[Ga(NH₃)₅(H₂O)]³⁺ + NH₃ ⇌ [Ga(NH₃)₆]³⁺ + H₂O in water was studied in LC-ωPBE-D3(BJ)/SMD//B3LYP-D4 with no outer waters (remark: the same calculation in ωB97M-V/SMD missed its lab check; the method's mean absolute error on like measurements is 8.8 log units), where its log10 of the complex formation constant at 25 °C equals 5.0. Zn-site Ag at the (111) ISF in ZnTe (zinc telluride) (F4̄3m) (in the q = -1 charge state) was studied in r2SCAN meta-GGA (remark: not checked against measurements), where its dopant segregation energy at the site closest to the fault plane, taken from the side of the polar fault with the lower dopant energy, negative values meaning segregation is favored equals 0.000 eV. Within HSE06-D3//r²SCAN+rVV10, N2H4 adsorbed on bare rutile TiO2(110) (coverage 0.87 per nm², intact) (remark: depends on the slab's thickness) is found to have an adsorption energy, defined as E(adsorbate/surface) − E(surface) − E(free adsorbate) of -1.93 eV. a single N-for-O substitution in an amorphous oxide with cation composition In:Ga:Zn = 4:1:1 (original O-site coordination: 1 Zn + 3 In at 2.02, 2.16, 2.16 and 2.39 Å, respectively) was studied in HSE06 (relaxed in HSE06) (remark: a learned potential made the glass; not checked against measurements, and a related check on crystals missed; the RPA puts such levels lower in energy; one site in one model), where its charge-state transition level (+/-) under the CBM equals 0.72 eV. A defect pair of the oxygen vacancy and oxygen-site sulfur in alpha-quartz silica (spin-polarized, total moment 1 μB at charge state -1 and 0 μB at charge state -2, not the lowest-energy structure but a metastable one at charge state -1) was studied in HISS (remark: the same atoms are lower as another defect; it has rearranged away from the named sites; such values missed their lab check), where its Franck–Condon shift dFC in charge state -1, from the geometry of charge state -2 equals 3.30 eV and its Franck–Condon shift dFC in charge state -2, from the geometry of charge state -1 equals 2.35 eV. Within ωB97M-V//ωB97X-D3(BJ), the reaction SiFBr₂I⁺(g) → SiFBrI(g) + Br⁺(g) (remark: not checked against measurements) is found to have an energy change on dissociation at 0 K of 5.68 eV. Cl atom elimination from PtOCl upon gas-phase electron capture to leave the PtO⁻ anion was studied in PBE0-D3(BJ)//ωB97X-D3(BJ) (remark: not checked against measurements; a ground state's spin is unsure), where its Eth (thermochemical, 0 K) equals 1.30 eV. A defect pair of phosphorus on a lattice site and gallium on a lattice site in Ge (germanium) (at the measured lattice, charge 0, C3v symmetry, local vibrational mode: the 2nd highest of 2) was studied in RPBE, where its vibrational wavenumber in the harmonic approximation using a cell with 64 sites and a single k point equals 342 cm⁻¹. Within PBE0-D3(BJ)/SMD//B3LYP-D4, the aqueous reaction Si(NH₂)F₂-NHSiH₃ + F⁻ (Si–N cleavage, SiN_x cluster model) (3 added explicit waters, c(etchant) = 1 mol/L, along the associative path) (remark: this method missed its lab check; the change with temperature is unreliable; ωB97M-V's Si-N barriers are far below those from measured etch rates) is found to have a decadic logarithm of the Eyring–Polanyi rate per bond in s⁻¹ at 80 °C with etchant at 1 mol dm⁻³ of 3.0. Within rev-vdW-DF2 on r²SCAN+rVV10 geometries, one Li adatom on free-standing monolayer 1T-PtSe₂ with one Pt vacancy (remark: not checked against measurements; a trap on the path costs more to leave) is found to have a permeation barrier through the sheet from the upper side, relative to the adsorption site where the atom lands of 0.52 eV and a penetration barrier from below, relative to the landing site of 0.92 eV. Sb on B's site in BN (F-43m) (neutral) was studied in PBEsol (partly with r²SCAN force constants) + T-matrix and Boltzmann transport (remark: the same calculation in r2SCAN missed its lab check; from a small supercell, whose images affect the defect strongly), where its critical defect density nc for a 10% loss of lattice thermal conductivity (LTC) at room temperature equals 1.6e+18 per cm³ and its critical defect density nc for a 50% loss of lattice thermal conductivity (LTC) at room temperature equals 2.5e+19 per cm³. InAs (F-43m) with 6.25% of the As atoms replaced by C (1.1×10²¹ cm⁻³) (periodic impurity array (q = 0), undoped r2SCAN+rVV10 latt. params., w/o SOC) was studied in LAK on r²SCAN geometries (remark: the same calculation in HSE06 missed its lab check), where its theoretical band gap change of the undoped host at the same hole concentration in a jellium background equals 0.009 eV, its absorption-edge blueshift for the pristine host with as many holes and a uniform compensating background equals 0.541 eV, its optical effective mass m*_opt of the dopant-free host with as many holes and a uniform neutralizing background equals 0.521 m_0 and its unscreened ħω_p (undoped host, same hole concentration in jellium) equals 1.72 eV.